| Formula | Symmetry | System | Theory | Calculated band-gap energy [eV] |
|---|---|---|---|---|
| antiperovskite Ca3SnO | Pm-3m | -4.5% uniaxial strain along [111], other dimensions held | DFT-r2SCAN | 0.00 |